| formula | symmetry | case | method | result |
|---|---|---|---|---|
| Sr6SiGeO2 | Imm2 | N substituting for O, 12.5% N | DFT-LDA | calculated highest occupied to lowest unoccupied eigenvalue gap 0.000 eV |
| ZnMgF₄ | Cmmm | neutral interstitial hydrogen atom (Hᵢ), under -2% of biaxial strain in the (001) plane ({001} on the underlying tetragonal axes), 24-atom cell | HSE06@PBE | calculated highest occupied to lowest unoccupied eigenvalue gap 3.275 eV; total magnetic moment per cell 1 Bohr magnetons; largest on-site spin moment 0.240 Bohr magnetons |